DFT results

formula	space group	method	surface energy per unit area [J/m2]
GaW2Zr3C4(10-10) surface	#194	r2SCAN	2.17
Ga6ZnGeP8(110) surface	#111	r2SCAN	0.91
Zr2Te(10-10) surface	#189	r2SCAN	0.93
Be3Ir4Si(211) surface	#139	r2SCAN	2.88